compound	case	theory	remark	result
Al(C2H5)3F adsorbed on Al-terminated Al3Ta(110)	-	RPBE//rev-vdW-DF2	the same calculation in rev-vdW-DF2 missed its lab check	formation energy (reference phases: Al(s), CH4(g), HF(g), H2(g)) 3.02 eV
a free-standing (100) film of 6 cation layers cut from brookite (Pbca) TiO2	indexed on a 9.2 × 5.4 × 5.1 Å cell, with 3 HF taken up on each face per 28 Å² cell	LDA on r²SCAN+rVV10 geometries	not checked against measurements; some molecules are loosely bound and turn easily; sensitive to the arrangement of H	size of the vacuum-level shift from one face to the other 0.01 eV
CH3C(CH2)N adsorbed on Co(0001)	-	rev-vdW-DF2	this method missed its lab check	formation energy E_f with respect to gaseous CH4, NH3 and H2 2.17 eV
HF-mediated Si–N bond cleavage in the Si(NHSiH3)(NH2)2-NHSiH3 cluster model of SiN_x in water	plus 3 explicit H2O, etchant conc. 1 M, proceeding associatively	ωB97M-V/C-PCM//B3LYP-D4	this method missed its lab check; the change with temperature is unreliable; probably overstates the barrier, as another protonated group would leave first; ωB97M-V's Si-N barriers are far below those from measured etch rates	common logarithm of the transition-state theory (TST) rate per bond per second in 1 molar etchant at 80 °C 2.0
gaseous MoCl2(NCMe)⁻	anion of: (acetonitrile)dichloromolybdenum	ωB97M-V//ωB97X-D3(BJ)	a ground state's spin is unsure	spin multiplicity of the ground state 4
loss of one H atom from adsorbed CH3NCH2 to the surface, forming CH3NCH* and H*, on Al-terminated RuAl(100)	-	rev-vdW-DF2	-	r(C···H) of the scissile bond in the transition structure 1.63 Å; transition-state imaginary-mode wavenumber with immobile slab atoms, sign dropped 713 cm^-1; q_Bader(ads) at the TS -1.60 e; E_ZPE(TS) − E_ZPE(IS) -0.15 eV
AlN(0001) with 0.75 F per top-layer Al atom	surface Al atom (bonded to F and 3 N; 1.7 Å below the adsorbate-free surface's top heavy atom; one of 3 alike) beside reacted AlCl3 (split into AlCl2 (on Al and F) and Cl (on Al)), adsorbed at a surface density of 1.00 × 10¹⁴ per cm²	HSE06 ΔSCF on r²SCAN+rVV10 geometries	its lab check passed, but had no case like this; the slab has an unscreened polarization field; the slab's own field lowers the top's lines by roughly 0.55 eV against the substrate's; other products may be lower	Al 2p3/2 core-level shift with respect to the substrate line -0.36 eV
amorphous InGaZnO_x (In/Ga/Zn molar ratio 1/3/2)	In atom (bonded to 6 O at 2.04 to 2.27 Å), pristine structure from quench run 5	HSE06 on r²SCAN geometries	such values missed their lab check, which had only other elements; a learned potential made the glass	C_Q (e²qQ/h) of ¹¹⁵In -140 MHz